Simulation summary

Formula	Space group	System	Theory	Remark	Result
F interstitial in amorphous In-Ga-Zn-O (In:Ga:Zn = 2:1:2)	-	charge state -1, fluoride ion, F–In bond lengths 2.13 and 2.32 Å	r²SCAN	a learned potential made the glass	maximum harmonic wavenumber ν̃_max of the defect atoms, host held fixed 404 1/cm; Bader charge of that F -0.82 e
α-Si3N4	P31c	Cr on Si's site, on the 6c site with 4 N neighbours at a mean 1.74 Å	r2SCAN with HSE06 band edges	a lower state may be missing; less sure for a partly filled d or f shell; the host's gap may be too narrow; this method missed its lab check	charge-state transition level (-1/-2) referenced to the VBM 4.88 eV; charge-state transition level (-1/-2) under the CBM 1.26 eV
Ru	P63/mmc	jump of one solute Ga atom into a neighboring Ru vacancy, 2.64 Å jump with fractional vector 0.33, 0.67, 0.5	r²SCAN	not checked against measurements	energy barrier E_b 0.73 eV
wurtzite ZnO	P63mc	Al on Zn's site, charge +1, atom: Zn with 4 O at 1.95 to 2.05 Å, 3.2 Å from the defect	r²SCAN	-	ground-state Bader charge of Zn 1.28 e; change in Zn Bader charge relative to the perfect crystal 0.01 e